Computed values

crystal; space group; case; method; remark; result
Ni4HfP2; P42/mnm, No. 136; relaxed using the r2SCAN functional; PBEsol + Boltzmann transport with a constant relaxation time; the same calculation in r2SCAN missed its lab check on Hall coefficients for a constant mean free path; "initial slope dρ_H/dB of the ordinary Hall resistivity for B ∥ a at 295 K (negative if electron-like) 1.15 ×10⁻¹⁰ m³/C; low-field ordinary Hall coefficient RH at 295 K for B ∥ c 2.59 ×10⁻¹⁰ m³/C; ordinary Hall coefficient R0 in the weak-field limit at 295 K, averaged over directions (negative for electron-like carriers) 1.63 ×10⁻¹⁰ m³/C"
PbCdLi2; Fm-3m, No. 225; relaxed using the r2SCAN functional; r2SCAN+SOC + Boltzmann transport with a constant mean free path; "the same calculation in r2SCAN missed its lab check; the mean Hall coefficient's sign depends on the scattering that is assumed"; ordinary RH at 295 K (low-field limit, negative if electron-like) -1.78 ×10⁻¹⁰ m³/C
Pb2Pd; I4/mcm, No. 140; relaxed using the r2SCAN functional; LAK + Boltzmann transport with a constant mean free path; "the same calculation in r2SCAN missed its lab check; a component's sign depends on the scattering that is assumed"; "initial slope dρ_H/dB of the ordinary Hall resistivity for B ∥ a at 295 K (negative if electron-like) -1.13 ×10⁻¹⁰ m³/C; low-field ordinary Hall coefficient RH at 295 K for B ∥ c -2.30 ×10⁻¹⁰ m³/C; ordinary Hall coefficient R0 in the weak-field limit at 295 K, averaged over directions (negative for electron-like carriers) -1.52 ×10⁻¹⁰ m³/C"
GaPdY; Pnma, No. 62; r2SCAN-relaxed structure, b < a < c; PBEsol + Boltzmann transport with a constant relaxation time; the same calculation in r2SCAN missed its lab check on Hall coefficients for a constant mean free path; "initial slope dρ_H/dB of the ordinary Hall resistivity for B ∥ a at 295 K (negative if electron-like) -1.33 ×10⁻¹⁰ m³/C; ordinary Hall coefficient R0 at 295 K in a weak field parallel to b (negative for electron-like carriers) -2.86 ×10⁻¹⁰ m³/C; low-field ordinary Hall coefficient RH at 295 K for B ∥ c -0.480 ×10⁻¹⁰ m³/C; ordinary Hall coefficient R0 in the weak-field limit at 295 K, averaged over directions (negative for electron-like carriers) -1.55 ×10⁻¹⁰ m³/C"
V2B3; Cmcm, No. 63; r2SCAN-relaxed structure, c < a < b; PBEsol + Boltzmann transport with a constant relaxation time; "the same calculation in r2SCAN missed its lab check on Hall coefficients for a constant mean free path; the mean Hall coefficient's sign depends on the scattering that is assumed"; "initial slope dρ_H/dB of the ordinary Hall resistivity for B ∥ a at 295 K (negative if electron-like) -0.802 ×10⁻¹⁰ m³/C; ordinary Hall coefficient R0 at 295 K in a weak field parallel to b (negative for electron-like carriers) -0.043 ×10⁻¹⁰ m³/C; low-field ordinary Hall coefficient RH at 295 K for B ∥ c -1.11 ×10⁻¹⁰ m³/C; ordinary Hall coefficient R0 in the weak-field limit at 295 K, averaged over directions (negative for electron-like carriers) -0.651 ×10⁻¹⁰ m³/C"
PtSbSe; P213; r2SCAN structure; LAK + Boltzmann transport with a constant mean free path; "the same calculation in r2SCAN missed its lab check; the mean Hall coefficient's sign depends on the scattering that is assumed"; ordinary RH at 295 K (low-field limit, negative if electron-like) 2.19 ×10⁻¹⁰ m³/C
Al3Zr5C; P63/mcm, No. 193; relaxed using the r2SCAN functional; PBEsol + Boltzmann transport with a constant mean free path; "the same calculation in r2SCAN missed its lab check; so anisotropic that a polycrystal's value can lie far from the mean"; "initial slope dρ_H/dB of the ordinary Hall resistivity for B ∥ a at 295 K (negative if electron-like) -3.60 ×10⁻¹⁰ m³/C; low-field ordinary Hall coefficient RH at 295 K for B ∥ c 12.9 ×10⁻¹⁰ m³/C; ordinary Hall coefficient R0 in the weak-field limit at 295 K, averaged over directions (negative for electron-like carriers) 1.90 ×10⁻¹⁰ m³/C"
SrAu2Si2; I4/mmm; r2SCAN structure; LAK + Boltzmann transport with a constant relaxation time; the same calculation in r2SCAN missed its lab check on Hall coefficients for a constant mean free path; "initial slope dρ_H/dB of the ordinary Hall resistivity for B ∥ a at 295 K (negative if electron-like) 0.178 ×10⁻¹⁰ m³/C; low-field ordinary Hall coefficient RH at 295 K for B ∥ c -0.580 ×10⁻¹⁰ m³/C; ordinary Hall coefficient R0 in the weak-field limit at 295 K, averaged over directions (negative for electron-like carriers) -0.075 ×10⁻¹⁰ m³/C"
Nb3S4; P63/m; r2SCAN structure; PBEsol + Boltzmann transport with a constant mean free path; "the same calculation in r2SCAN missed its lab check; the mean Hall coefficient's sign depends on the scattering that is assumed; so anisotropic that a polycrystal's value can lie far from the mean"; "initial slope dρ_H/dB of the ordinary Hall resistivity for B ∥ a at 295 K (negative if electron-like) 2.68 ×10⁻¹⁰ m³/C; low-field ordinary Hall coefficient RH at 295 K for B ∥ c 4.02 ×10⁻¹⁰ m³/C; ordinary Hall coefficient R0 in the weak-field limit at 295 K, averaged over directions (negative for electron-like carriers) 3.13 ×10⁻¹⁰ m³/C"
Heusler InPd2Lu; Fm-3m, No. 225; relaxed using the r2SCAN functional; PBEsol + Boltzmann transport with a constant mean free path; "the same calculation in r2SCAN missed its lab check; the mean Hall coefficient's sign depends on the scattering that is assumed"; ordinary RH at 295 K (low-field limit, negative if electron-like) 0.867 ×10⁻¹⁰ m³/C
Cu2As; P4/nmm; r2SCAN structure; r2SCAN+SOC + Boltzmann transport with a constant relaxation time; the same calculation in r2SCAN missed its lab check on Hall coefficients for a constant mean free path; "initial slope dρ_H/dB of the ordinary Hall resistivity for B ∥ a at 295 K (negative if electron-like) 0.669 ×10⁻¹⁰ m³/C; low-field ordinary Hall coefficient RH at 295 K for B ∥ c 1.46 ×10⁻¹⁰ m³/C; ordinary Hall coefficient R0 in the weak-field limit at 295 K, averaged over directions (negative for electron-like carriers) 0.934 ×10⁻¹⁰ m³/C"
MgZn2-type Os2Zr; -; relaxed using the r2SCAN functional; r2SCAN + Boltzmann transport with a constant relaxation time; this method missed its lab check on Hall coefficients for a constant mean free path; "initial slope dρ_H/dB of the ordinary Hall resistivity for B ∥ a at 295 K (negative if electron-like) 2.47 ×10⁻¹⁰ m³/C; low-field ordinary Hall coefficient RH at 295 K for B ∥ c -6.81 ×10⁻¹⁰ m³/C; ordinary Hall coefficient R0 in the weak-field limit at 295 K, averaged over directions (negative for electron-like carriers) -0.623 ×10⁻¹⁰ m³/C"
AlLu; Pbcm, No. 57; r2SCAN-relaxed structure, c < a < b; PBEsol + Boltzmann transport with a constant relaxation time; "the same calculation in r2SCAN missed its lab check on Hall coefficients for a constant mean free path; the mean Hall coefficient's sign depends on the scattering that is assumed"; "initial slope dρ_H/dB of the ordinary Hall resistivity for B ∥ a at 295 K (negative if electron-like) 0.898 ×10⁻¹⁰ m³/C; ordinary Hall coefficient R0 at 295 K in a weak field parallel to b (negative for electron-like carriers) -1.58 ×10⁻¹⁰ m³/C; low-field ordinary Hall coefficient RH at 295 K for B ∥ c 0.803 ×10⁻¹⁰ m³/C; ordinary Hall coefficient R0 in the weak-field limit at 295 K, averaged over directions (negative for electron-like carriers) 0.041 ×10⁻¹⁰ m³/C"
PdZrSi; Pnma, No. 62; r2SCAN-relaxed structure, b < a < c; r2SCAN+SOC + Boltzmann transport with a constant relaxation time; "the same calculation in r2SCAN missed its lab check on Hall coefficients for a constant mean free path; its Fermi surface is small, so slight doping could change this greatly"; "initial slope dρ_H/dB of the ordinary Hall resistivity for B ∥ a at 295 K (negative if electron-like) -202 ×10⁻¹⁰ m³/C; ordinary Hall coefficient R0 at 295 K in a weak field parallel to b (negative for electron-like carriers) 72.0 ×10⁻¹⁰ m³/C; low-field ordinary Hall coefficient RH at 295 K for B ∥ c 24.8 ×10⁻¹⁰ m³/C; ordinary Hall coefficient R0 in the weak-field limit at 295 K, averaged over directions (negative for electron-like carriers) -35.2 ×10⁻¹⁰ m³/C"
In4PtSr; Cmcm, No. 63; r2SCAN-optimized geometry with lattice parameters a < c < b; r2SCAN + Boltzmann transport with a constant relaxation time; "this method missed its lab check on Hall coefficients for a constant mean free path; a component's sign depends on the scattering that is assumed"; "initial slope dρ_H/dB of the ordinary Hall resistivity for B ∥ a at 295 K (negative if electron-like) 1.07 ×10⁻¹⁰ m³/C; ordinary Hall coefficient R0 at 295 K in a weak field parallel to b (negative for electron-like carriers) 0.258 ×10⁻¹⁰ m³/C; low-field ordinary Hall coefficient RH at 295 K for B ∥ c 2.40 ×10⁻¹⁰ m³/C; ordinary Hall coefficient R0 in the weak-field limit at 295 K, averaged over directions (negative for electron-like carriers) 1.24 ×10⁻¹⁰ m³/C"
ScRhGe; Pnma; r2SCAN structure, axes b < a < c; r2SCAN+SOC + Boltzmann transport with a constant mean free path; "the same calculation in r2SCAN missed its lab check; the mean Hall coefficient's sign depends on the scattering that is assumed"; "initial slope dρ_H/dB of the ordinary Hall resistivity for B ∥ a at 295 K (negative if electron-like) 4.12 ×10⁻¹⁰ m³/C; ordinary Hall coefficient R0 at 295 K in a weak field parallel to b (negative for electron-like carriers) 2.63 ×10⁻¹⁰ m³/C; low-field ordinary Hall coefficient RH at 295 K for B ∥ c -7.03 ×10⁻¹⁰ m³/C; ordinary Hall coefficient R0 in the weak-field limit at 295 K, averaged over directions (negative for electron-like carriers) -0.090 ×10⁻¹⁰ m³/C"
In8IrLa2; P4/mmm, No. 123; relaxed using the r2SCAN functional; r2SCAN + Boltzmann transport with a constant mean free path; "this method missed its lab check; so anisotropic that a polycrystal's value can lie far from the mean"; "initial slope dρ_H/dB of the ordinary Hall resistivity for B ∥ a at 295 K (negative if electron-like) -2.75 ×10⁻¹⁰ m³/C; low-field ordinary Hall coefficient RH at 295 K for B ∥ c -4.62 ×10⁻¹⁰ m³/C; ordinary Hall coefficient R0 in the weak-field limit at 295 K, averaged over directions (negative for electron-like carriers) -3.37 ×10⁻¹⁰ m³/C"
Tl2Sr; P63/mmc, No. 194; relaxed using the r2SCAN functional; r2SCAN + Boltzmann transport with a constant relaxation time; this method missed its lab check on Hall coefficients for a constant mean free path; "initial slope dρ_H/dB of the ordinary Hall resistivity for B ∥ a at 295 K (negative if electron-like) -26.6 ×10⁻¹⁰ m³/C; low-field ordinary Hall coefficient RH at 295 K for B ∥ c -24.4 ×10⁻¹⁰ m³/C; ordinary Hall coefficient R0 in the weak-field limit at 295 K, averaged over directions (negative for electron-like carriers) -25.9 ×10⁻¹⁰ m³/C"
Heusler GaVNi2; -; relaxed using the r2SCAN functional; HSE06 + Boltzmann transport with a constant mean free path; "the same calculation in r2SCAN missed its lab check; the lattice has imaginary phonons at 295 K in one or more functionals"; ordinary RH at 295 K (low-field limit, negative if electron-like) 2.77 ×10⁻¹⁰ m³/C
InRhLu; Pnma, No. 62; r2SCAN-relaxed structure, b < a < c; LAK + Boltzmann transport with a constant mean free path; "the same calculation in r2SCAN missed its lab check; so anisotropic that a polycrystal's value can lie far from the mean"; "initial slope dρ_H/dB of the ordinary Hall resistivity for B ∥ a at 295 K (negative if electron-like) 4.29 ×10⁻¹⁰ m³/C; ordinary Hall coefficient R0 at 295 K in a weak field parallel to b (negative for electron-like carriers) 2.60 ×10⁻¹⁰ m³/C; low-field ordinary Hall coefficient RH at 295 K for B ∥ c 2.52 ×10⁻¹⁰ m³/C; ordinary Hall coefficient R0 in the weak-field limit at 295 K, averaged over directions (negative for electron-like carriers) 3.13 ×10⁻¹⁰ m³/C"
AlLa3C; Pm-3m, No. 221; relaxed using the r2SCAN functional; LAK + Boltzmann transport with a constant relaxation time; the same calculation in r2SCAN missed its lab check on Hall coefficients for a constant mean free path; ordinary RH at 295 K (low-field limit, negative if electron-like) 15.2 ×10⁻¹⁰ m³/C
TaSnS2; P63/mmc, No. 194; relaxed using the r2SCAN functional; HSE06 + Boltzmann transport with a constant mean free path; "the same calculation in r2SCAN missed its lab check; may not be converged; so anisotropic that a polycrystal's value can lie far from the mean"; "initial slope dρ_H/dB of the ordinary Hall resistivity for B ∥ a at 295 K (negative if electron-like) 5.82 ×10⁻¹⁰ m³/C; low-field ordinary Hall coefficient RH at 295 K for B ∥ c 1.34 ×10⁻¹⁰ m³/C; ordinary Hall coefficient R0 in the weak-field limit at 295 K, averaged over directions (negative for electron-like carriers) 4.33 ×10⁻¹⁰ m³/C"
Tl2PdSr; Cmcm, No. 63; r2SCAN-optimized geometry with lattice parameters a < c < b; LAK + Boltzmann transport with a constant mean free path; "the same calculation in r2SCAN missed its lab check; a component's sign depends on the scattering that is assumed"; "initial slope dρ_H/dB of the ordinary Hall resistivity for B ∥ a at 295 K (negative if electron-like) -2.87 ×10⁻¹⁰ m³/C; ordinary Hall coefficient R0 at 295 K in a weak field parallel to b (negative for electron-like carriers) -0.800 ×10⁻¹⁰ m³/C; low-field ordinary Hall coefficient RH at 295 K for B ∥ c -0.888 ×10⁻¹⁰ m³/C; ordinary Hall coefficient R0 in the weak-field limit at 295 K, averaged over directions (negative for electron-like carriers) -1.52 ×10⁻¹⁰ m³/C"
YRuGa3; Pm-3m; r2SCAN structure; LAK + Boltzmann transport with a constant relaxation time; "the same calculation in r2SCAN missed its lab check on Hall coefficients for a constant mean free path; the mean Hall coefficient's sign depends on the scattering that is assumed"; ordinary RH at 295 K (low-field limit, negative if electron-like) -0.849 ×10⁻¹⁰ m³/C
BaCu2As2; I4/mmm; r2SCAN structure; PBEsol + Boltzmann transport with a constant mean free path; the same calculation in r2SCAN missed its lab check; "initial slope dρ_H/dB of the ordinary Hall resistivity for B ∥ a at 295 K (negative if electron-like) 0.791 ×10⁻¹⁰ m³/C; low-field ordinary Hall coefficient RH at 295 K for B ∥ c 1.00 ×10⁻¹⁰ m³/C; ordinary Hall coefficient R0 in the weak-field limit at 295 K, averaged over directions (negative for electron-like carriers) 0.862 ×10⁻¹⁰ m³/C"
Zn2CaSi2; I4/mmm, No. 139; relaxed using the r2SCAN functional; r2SCAN + Boltzmann transport with a constant relaxation time; "this method missed its lab check on Hall coefficients for a constant mean free path; a component's sign depends on the scattering that is assumed"; "initial slope dρ_H/dB of the ordinary Hall resistivity for B ∥ a at 295 K (negative if electron-like) 5.29 ×10⁻¹⁰ m³/C; low-field ordinary Hall coefficient RH at 295 K for B ∥ c 1.63 ×10⁻¹⁰ m³/C; ordinary Hall coefficient R0 in the weak-field limit at 295 K, averaged over directions (negative for electron-like carriers) 4.07 ×10⁻¹⁰ m³/C"
hexagonal Laves phase Al2Hf; -; relaxed using the r2SCAN functional; r2SCAN + Boltzmann transport with a constant mean free path; "this method missed its lab check; a component's sign depends on the scattering that is assumed; the bands' parts of the mean Hall coefficient nearly cancel, so unequal scattering could change even its sign"; "initial slope dρ_H/dB of the ordinary Hall resistivity for B ∥ a at 295 K (negative if electron-like) 11.1 ×10⁻¹⁰ m³/C; low-field ordinary Hall coefficient RH at 295 K for B ∥ c 2.23 ×10⁻¹⁰ m³/C; ordinary Hall coefficient R0 in the weak-field limit at 295 K, averaged over directions (negative for electron-like carriers) 8.14 ×10⁻¹⁰ m³/C"
NaSi6; Cmcm; r2SCAN structure, axes a < b < c; r2SCAN + Boltzmann transport with a constant relaxation time; "this method missed its lab check on Hall coefficients for a constant mean free path; so anisotropic that a polycrystal's value can lie far from the mean"; "initial slope dρ_H/dB of the ordinary Hall resistivity for B ∥ a at 295 K (negative if electron-like) -14.1 ×10⁻¹⁰ m³/C; ordinary Hall coefficient R0 at 295 K in a weak field parallel to b (negative for electron-like carriers) -3.17 ×10⁻¹⁰ m³/C; low-field ordinary Hall coefficient RH at 295 K for B ∥ c -1.49 ×10⁻¹⁰ m³/C; ordinary Hall coefficient R0 in the weak-field limit at 295 K, averaged over directions (negative for electron-like carriers) -6.26 ×10⁻¹⁰ m³/C"
CuZrGeAs; P4/nmm, No. 129; relaxed using the r2SCAN functional; r2SCAN + Boltzmann transport with a constant relaxation time; "this method missed its lab check on Hall coefficients for a constant mean free path; a component's sign depends on the scattering that is assumed; so anisotropic that a polycrystal's value can lie far from the mean"; "initial slope dρ_H/dB of the ordinary Hall resistivity for B ∥ a at 295 K (negative if electron-like) -10.6 ×10⁻¹⁰ m³/C; low-field ordinary Hall coefficient RH at 295 K for B ∥ c 3.46 ×10⁻¹⁰ m³/C; ordinary Hall coefficient R0 in the weak-field limit at 295 K, averaged over directions (negative for electron-like carriers) -5.92 ×10⁻¹⁰ m³/C"
Ir5La; P6/mmm, No. 191; relaxed using the r2SCAN functional; LAK + Boltzmann transport with a constant mean free path; the same calculation in r2SCAN missed its lab check; "initial slope dρ_H/dB of the ordinary Hall resistivity for B ∥ a at 295 K (negative if electron-like) 1.20 ×10⁻¹⁰ m³/C; low-field ordinary Hall coefficient RH at 295 K for B ∥ c 2.35 ×10⁻¹⁰ m³/C; ordinary Hall coefficient R0 in the weak-field limit at 295 K, averaged over directions (negative for electron-like carriers) 1.58 ×10⁻¹⁰ m³/C"
LiGe; I41/a, No. 88; relaxed using the r2SCAN functional; HSE06 + Boltzmann transport with a constant mean free path; "the same calculation in r2SCAN missed its lab check; its Fermi surface is small, so slight doping could change this greatly; a component's sign depends on the scattering that is assumed"; "initial slope dρ_H/dB of the ordinary Hall resistivity for B ∥ a at 295 K (negative if electron-like) -89.5 ×10⁻¹⁰ m³/C; low-field ordinary Hall coefficient RH at 295 K for B ∥ c -103 ×10⁻¹⁰ m³/C; ordinary Hall coefficient R0 in the weak-field limit at 295 K, averaged over directions (negative for electron-like carriers) -94.0 ×10⁻¹⁰ m³/C"
Ru6ScP4; P-6m2, No. 187; relaxed using the r2SCAN functional; LAK + Boltzmann transport with a constant mean free path; "the same calculation in r2SCAN missed its lab check; a component's sign depends on the scattering that is assumed; so anisotropic that a polycrystal's value can lie far from the mean"; "initial slope dρ_H/dB of the ordinary Hall resistivity for B ∥ a at 295 K (negative if electron-like) 0.895 ×10⁻¹⁰ m³/C; low-field ordinary Hall coefficient RH at 295 K for B ∥ c 0.692 ×10⁻¹⁰ m³/C; ordinary Hall coefficient R0 in the weak-field limit at 295 K, averaged over directions (negative for electron-like carriers) 0.828 ×10⁻¹⁰ m³/C"